First-principles data

Q: What does rVV10 give for W2Nb2SeS3Te4 (#156) (remark: doubtful: the cell and its end members may not have kept one structure)?
A: The energy relative to the composition-weighted average of WNbS2Te2 and WNbSe2Te2 in their P3m1 forms is 6.745 meV atom⁻¹.